First-principles data

Within HSE06, a Pt4CuAl3(100) slab (space group Fmmm, orthorhombic) (d_slab = 5.9 Å) (remark: doubtful) is found to have an electronic density of states near the Fermi level (within about 0.2 eV) of 0.327 states/eV per atom.
Iron replacing niobium (FeNb) in A15 triniobium germanide (1/24 substitution) was studied in PBEsol, where its substitution energy equals 0.15 eV.
Within MACE-MPA-0 (machine-learned potential), a neutral missing indium atom (VIn) (site 3 of 5) in In5GaP4Sb2 (space group P3m1, trigonal) (36-atom supercell, referenced to the pure elements) is found to have an E_f of 0.80 eV.
CoSn8 (space group P-62m, hexagonal) was studied in PBEsol, where its heat of formation equals -0.03 eV per atom.